Simulation summary

1. interstitial fluorine at the coincidence interface of Al₃Sc(111) and wurtzite AlN(0001̄) with N termination, A = 1.16 nm² per solute, coincidence lattice of 4:13 surface meshes, azimuthal rotation 13.9°, AlN strained by 3.2% and 3.2%: DFT (r2SCAN) (remark: not checked against measurements; an idealized interface, with no sites tried inside the AlN) segregation energy of the most favorable segregation site, with respect to an interstitial site in bulk Al₃Sc (negative for binding) -2.31 eV
2. Cl at the asymmetric 35.4° grain boundary (1 -4 1)/(-11 -4 5) (Σ27) in L12 Al3Sc, lowest configuration found in the search, areal density 1.88 solute atoms/nm²: DFT (PBEsol) (remark: not checked against measurements; the solute changed the boundary's structure; counted from an added atom in the bulk, though it's lower there on a host's site; a lower structure may exist) segregation energy from an interstitial site in bulk Al3Sc (negative if bound) (mean per solute atom) -4.28 eV